Calculated properties

compound  space group  theory  remark  energy of mixing from SiS and GeS in the Imma structure [meV/atom]
Si3GeS4  C2  SCAN  doubtful: it includes the strain energy of another functional's geometry  2.681